Computed values

r2SCAN meta-GGA gives a HfZr/amorphous SiO2 gate stack (remark: a learned potential made the glass) an eWF of 3.53 eV, a Φm,vac (separated metal slab) of 3.38 eV and an unrelaxed Wad of 2.49 J m⁻².